DD-PBE0 on HSE06 geometries run on 4H-SiC (P63mc), Si on C's site next to vanadium (V, which isn't a vacancy) on Si's site, 4H polytype, charge +2, spin 1/2, on the hexagonal site of C and the hexagonal site of Si, about Cs symmetry, nucleus: Si with 4 C at 1.88 to 1.90 Å, 3.59 Å from the atom with the most spin, mean of 2 alike finished: Voronoi spin population of the atom = 0.006 electrons
DD-PBE0 on HSE06 geometries run on sinoite (Si2N2O), N_O–O_N pair, charge +1, spin 1/2, about C1 symmetry, nucleus: Si with 4 N at 1.70 to 1.72 Å, 1.7 Å from the atom with the most spin finished: Voronoi spin population of the atom = -0.001 electrons
r2SCAN on HSE06 geometries run on hexagonal La2O3 (P-3m1), Zr_La–V_O pair, charge 0, spin 1/2, on the O site with 4 La at a mean 2.39 Å, about Cs symmetry, nucleus: La with 6 O at 2.37 to 2.78 Å, 3.51 Å from the atom with the most spin, mean of 2 alike (remark: this charge is never the stable one) finished: Voronoi spin population of the atom = 0.125 electrons
r2SCAN on HSE06 geometries run on monoclinic HfO2 (P21/c), C_O–Ti_Hf pair, charge +1, spin 1/2, on the O site with 3 Hf at a mean 2.08 Å, about C1 symmetry, nucleus: C with 1 O at 1.39 Å, 1 Ti at 1.96 Å and 2 Hf at 2.36 to 2.68 Å, part of the defect and with the most spin (remark: this charge is never the stable one) finished: Voronoi spin population of the atom = 0.598 electrons